Computed values

Pca21-phase Hf0.5Zr0.5O2 doped with 12.5% La and 6.25% Ti (cation-site basis) and containing 3.12% compensating O vacancies (O-site basis), fully relaxed, single Hf13Zr13La4Ti2O62 SQS by HSE06 hybrid DFT (remark: not checked against measurements) => Hill bulk modulus, BH 179 GPa, GH 79 GPa
monoclinic (P21/c) HfO2 with Sc on 9.38% of the cation sites and V on 9.38% of the cation sites, stress-free, one quasi-random Hf26Sc3V3O64 cell by r2SCAN+rVV10 (remark: not checked against measurements) => Hill bulk modulus, BH 186 GPa, GH 87 GPa